Calculated properties

When MnW5 [Cmmm] (spins alternating (001) planes) is calculated with r²SCAN, the calculated band-gap energy is 0.00 eV.

We ran MGGAC on Mn2Fe5Pd [P4mm] and found that its calculated band-gap energy is 0.00 eV.